DFT results

According to optB86b-vdW, an atomically thin sheet of VFeCl₆ has a largest local spin magnetic moment μ_spin of 3.666 Bohr magnetons.

According to HSE03, ErTlSe2 (space group R-3m) has a largest local spin magnetic moment μ_spin of 3.000 Bohr magnetons.

At the r2SCAN level, PdIn (space group Pm-3m) shows a volume per atom of 17 Å³/atom.

At the PBEsol level, HfZr2N3 (space group P-3m1) (-3% biaxial strain in the (0001) plane) shows a volume per atom of 11 Å³/atom.

According to PET-OMat-S+D3(BJ) (machine-learned potential), an atomically thin sheet of dibismuth tritelluride (Bi₂Te₃) (biaxially strained in plane by +1%) has a softest optical mode frequency at q = 0 (negative if unstable) of 36.85 cm^-1.

According to PET-MAD-S 1.6+D3(BJ) (machine-learned potential), BiAsSe₂Te (space group R3m, rhombohedral) has a formation energy of -0.2 eV/atom.

According to PBE, GeSiCSn (space group P3m1, trigonal) has an electronic DOS in a window of about ±0.4 eV centered on the Fermi energy of 0.295 states/eV per atom.

According to PBE, Bi₄Sn (space group I4/mmm, tetragonal) has a volume per atom of 31 Å³/atom.